{"compound": "Mg₃TeO₆", "space_group": "R3, #146", "system": "Ho at the Mg position, 3a site (0, 0, 0.49), most favorable growth conditions for the defect", "method": "r2SCAN with HSE06 band edges", "remark": "further charges may be stable", "formation energy with Fermi level in mid gap [eV]": 0.31}
{"compound": "WO₃", "space_group": "P2₁/c, #14", "system": "Ta at the W position, optimal growth conditions for forming the defect", "method": "r2SCAN with HSE06 band edges", "formation energy with Fermi level in mid gap [eV]": 1.12}
{"compound": "Ba₂MgB₆O₁₂", "space_group": "R3̄, #148", "system": "Tb at the Ba position, optimal growth conditions for forming the defect", "method": "r2SCAN with HSE06 band edges", "remark": "further charges may be stable", "formation energy with Fermi level in mid gap [eV]": 1.24}
{"compound": "rutile SnO₂", "space_group": "P4₂/mnm, #136", "system": "Nb at the Sn position, optimal growth conditions for forming the defect", "method": "r2SCAN with HSE06 band edges", "remark": "further charges may be stable", "formation energy with Fermi level in mid gap [eV]": -1.21}
{"compound": "Ag₆W₃O₈(TeO₃)₄", "space_group": "C2/c, #15", "system": "Nb at the W position, Wyckoff site 8f, x = 0.16, y = 0.31, z = 0.34, chemical potentials fixed by the decomposition phases", "method": "r2SCAN with HSE06 band edges", "remark": "further charges may be stable", "formation energy with Fermi level in mid gap [eV]": 0.05}
{"compound": "Tl₂HfSe₃", "space_group": "P2₁/m, #11", "system": "Gd at the Hf position, optimal growth conditions for forming the defect", "method": "r2SCAN+rVV10 with HSE06 band edges", "formation energy with Fermi level in mid gap [eV]": -0.40}
{"compound": "cubic SrTiO₃", "system": "Cr at the Sr position, optimal growth conditions for forming the defect", "method": "r2SCAN with HSE06 band edges", "remark": "The perfect crystal gains by a distortion that a defect or a carrier set off in another calculation, so it is probably unstable at 0 K, and these numbers are for the undistorted form", "formation energy with Fermi level in mid gap [eV]": 0.06}
{"compound": "antiperovskite Mg₃BiN", "system": "Bi self-interstitial, optimal growth conditions for forming the defect", "method": "r2SCAN with HSE06 band edges", "remark": "further charges may be stable", "formation energy with Fermi level in mid gap [eV]": 6.65}
{"compound": "Li₂B₆O₉F₂", "space_group": "Cc, #9", "system": "Mn at the Li position, 4a site (0, 0.04, 0), most favorable growth conditions for the defect", "method": "r2SCAN with HSE06 band edges", "formation energy with Fermi level in mid gap [eV]": 0.39}
{"compound": "ordered PbZr₀.₅Ti₀.₅O₃", "space_group": "R3m, #160", "system": "interstitial W, optimal growth conditions for forming the defect", "method": "r2SCAN with HSE06 band edges", "remark": "further charges may be stable", "formation energy with Fermi level in mid gap [eV]": 4.14}
{"compound": "1:2 ordered perovskite Ba₃MgNb₂O₉", "system": "Ba-on-Mg antisite defect, optimal growth conditions for forming the defect", "method": "r2SCAN with HSE06 band edges", "formation energy with Fermi level in mid gap [eV]": 2.98}
{"compound": "rutile MgF₂", "system": "Ho at the Mg position, optimal growth conditions for forming the defect", "method": "r2SCAN with HSE06 band edges", "remark": "further charges may be stable", "formation energy with Fermi level in mid gap [eV]": -1.16}
{"compound": "Mg₂InSbN₄", "space_group": "Pmn2₁, #31", "system": "W at the Sb position, Δμ from equilibrium with the host's decomposition products", "method": "r2SCAN with HSE06 band edges", "remark": "further charges may be stable", "formation energy with Fermi level in mid gap [eV]": -0.06}
{"compound": "Sn(IO3)4", "space_group": "P-1", "system": "Al on Sn's site, in equilibrium with the phases into which the crystal would decompose", "method": "r2SCAN+rVV10 with HSE06 band edges", "formation energy with Fermi level in mid gap [eV]": 0.26}
{"compound": "ordered Cd₀.₅Zn₀.₅Se", "space_group": "P4̄m2, #115", "system": "Cd self-interstitial, optimal growth conditions for forming the defect", "method": "r2SCAN+rVV10 with HSE06 band edges", "remark": "further charges may be stable", "formation energy with Fermi level in mid gap [eV]": 0.98}
{"compound": "β-Ba₂TiO₄", "system": "K at the Ba position, 4e position (0.31, 0.16, 0.07), grown under conditions most conducive to this defect", "method": "r2SCAN with HSE06 band edges", "formation energy with Fermi level in mid gap [eV]": -0.52}
{"compound": "ordered Sn₀.₅Ge₀.₅O₂", "space_group": "Cmmm, #65", "system": "Al at the Sn position, optimal growth conditions for forming the defect", "method": "r2SCAN with HSE06 band edges", "remark": "further charges may be stable", "formation energy with Fermi level in mid gap [eV]": 0.98}
{"compound": "zinc-blende GaAs", "space_group": "F4̄3m, #216", "system": "interstitial K, optimal growth conditions for forming the defect", "method": "r2SCAN with HSE06 band edges", "formation energy with Fermi level in mid gap [eV]": 3.26}
{"compound": "Zn₂SnO₄", "space_group": "Cmmm, #65", "system": "Al at the Zn position, optimal growth conditions for forming the defect", "method": "r2SCAN with HSE06 band edges", "remark": "further charges may be stable", "formation energy with Fermi level in mid gap [eV]": -0.77}
{"compound": "NbO(AsO₄)", "space_group": "P4/n, #85", "system": "W at the Nb position, optimal growth conditions for forming the defect", "method": "r2SCAN with HSE06 band edges", "remark": "further charges may be stable", "formation energy with Fermi level in mid gap [eV]": -0.28}
{"compound": "SrLaMgTaO₆", "space_group": "Pc, #7", "system": "Ca at the La position, optimal growth conditions for forming the defect", "method": "r2SCAN with HSE06 band edges", "formation energy with Fermi level in mid gap [eV]": -0.40}
{"compound": "BaAlNbO5", "space_group": "C2/c", "system": "Ti on Nb's site, in the growth that favours it most", "method": "r2SCAN with HSE06 band edges", "remark": "further charges may be stable", "formation energy with Fermi level in mid gap [eV]": 0.60}
{"compound": "CaHfTi2O7", "space_group": "P-1", "system": "Nb on Ti's site, site 2i at 0.13 0.88 0.25, in the growth that favours it most", "method": "r2SCAN with HSE06 band edges", "formation energy with Fermi level in mid gap [eV]": -1.12}
{"compound": "double perovskite Ba2ScTaO6", "space_group": "Fm-3m", "system": "Ba on Sc's site, in the growth that favours it most", "method": "r2SCAN with HSE06 band edges", "remark": "further charges may be stable", "formation energy with Fermi level in mid gap [eV]": 2.36}